Simulation summary

[rev-vdW-DF2//r²SCAN+rVV10] adsorbate-free monoclinic HfO2(-111), reaction CCTBA → CO* + C11H10Co2O5* (dissociative adsorption), surface supercell of 1.31 nm² (remark: r2SCAN+rVV10 missed its lab check on barriers; a higher saddle may lie on the way; a lower path may exist; a more strongly bound state lies off this path): Ea (relative to the adsorbed state) = 2.57 eV, overall reaction barrier, maximum energy rise from any state to a subsequent state = 2.57 eV
[rev-vdW-DF2//r²SCAN+rVV10] Si(100)-2×1 with both atoms of every dimer capped by a single H, reaction Si-H* + VOCl3 → Si-VOCl2* + HCl (ligand exchange on a hydrogen-ended surface), surface supercell of 1.18 nm² (remark: not checked against measurements): Ea (relative to the adsorbed state) = 1.35 eV, relative energy of the transition state (zero = separated reactants) = 0.98 eV, reverse activation barrier measured from the adsorbed final state = 0.13 eV
[rev-vdW-DF2//r²SCAN+rVV10] (2×1)-reconstructed Ge(100) surface with each dimer atom capped by a single H, etch step (*Ge)2(*GeH)GeH + H2O(g) + H2O(g) → (*Ge)2GeH(OH) + *GeH2 + H2O(g) (H2O breaking the Ge-Ge dimer bond, with a second H2O as the proton's relay), in-plane cell area of 1.28 nm² (remark: r2SCAN+rVV10 missed its lab check on barriers): forward barrier from the adsorbed state = 1.07 eV, largest forward energy span between any two states of the reaction profile, including desorption = 1.07 eV
[HSE06-D3(BJ)//r²SCAN+rVV10 with a ωB97M-V cluster correction] α-quartz SiO2 (10-10) slab, vicinal silanol coverage 7.6 nm⁻², etch step (*O)3SiF + HF(g) → (*O)2SiF2 + *OH (HF breaking the Si-O back bond, with a neighbouring group of the surface as the proton's relay), in-plane cell area of 1.31 nm² (remark: r2SCAN+rVV10 missed its lab check on barriers): forward barrier from the adsorbed state = 1.83 eV, transition state energy ETS referenced to the free reactants = 1.18 eV, reverse barrier = 1.50 eV